DFT results

With r2SCAN, we obtain for the neutral Pt vacancy (next to 4 Ag and 8 Pt) in tetragonal intermetallic HfPt6Ag (P4/mmm, No. 123) (32-atom cell) a density of states within about 0.4 eV of the Fermi energy of 0.750 states/eV per atom.